LiSi3P3 in Pbam / DFT-r2SCAN / formation energy: -0.28 eV/atom
NiAs-type CoAs / DFT-r2SCAN / formation energy: -0.17 eV/atom; vs experiment: CoAs (Pnma): formation enthalpy = -56.9 kJ/mol
(011) Cu2GeTeSe2 surface in Imm2 / r2SCAN+rVV10 / surface energy: 0.52 J/m2
Co5Ru11 in P4/mmm / DFT-r2SCAN / net magnetic moment: 1.48 μB/atom
CuNb3O8 in C2/m, (010) surface / r2SCAN+rVV10 / semilocal ionisation energy: 6.46 eV / semilocal electron affinity: 5.63 eV
NiGaSn in F-43m / r2SCAN, Reuss's bound at 300 K / Reuss bulk modulus at 300 K by r2SCAN: 99.9 GPa
MgZr2N in R-3m / DFT-r2SCAN / density: 5.08 g/cm³ / energy above competing phases: 62 meV/atom / cohesive energy: 5.44 eV/atom / states at Fermi level: 0.67 per eV per atom
Al3BN4 in Cm / G0W0 from r2SCAN / theoretical band gap by G0W0: 5.99 eV
Fe8Al2Si in C2/m / DFT-PBEsol / bulk modulus: 206 GPa
(110) Ga2SnTe surface in I-42d / HSE06, as a correction to r2SCAN+rVV10 / ionisation energy by HSE06: 4.68 eV / electron affinity by HSE06: 3.80 eV
Mg2Zr2Ti in I4/mmm / DFT-r2SCAN / volume: 21.8 Å³/atom
CaNb15N16 in Fmm2 / DFT-r2SCAN / volume: 10.8 Å³/atom
ScPd2Sn2 in Pmmn / DFT-r2SCAN / shear modulus: 32 GPa / Young's modulus: 88 GPa
Sc3Ga5O12 in Ia-3d, Sc-site Pd / the study of a defect (r2SCAN, against HSE06's band edges) / defect's formation energy in mid-gap, under the growth that favours it: 1.52 eV / defect's formation energy in mid-gap on its cheapest site, under the growth that favours it: 1.52 eV
La4Sb3 in I-43d, (321) surface / DFT-r2SCAN / surface energy: 0.88 J/m2
PtIn8(PF6)7F6 in P1 / DFT-r2SCAN (remark: the magnetic order is undecided) / largest atomic moment: 0.20 μB / magnetisation: 0.01 T